Task: estimate the PET-OMat-S (machine-learned potential) result for rhombohedral Ge<sub>2</sub>Si<sub>3</sub> (No. 166) (remark: without LO-TO splitting).
Answer: maximum zone-center phonon frequency (no LO-TO splitting) 479 cm-1

Task: estimate the TPSS result for cubic Au<sub>3</sub>Sn (No. 225).
Answer: average DOS within approximately ±0.2 eV of the Fermi level 0.210 states/eV per atom and mean carrier speed at the Fermi energy 10.88 10⁵ m/s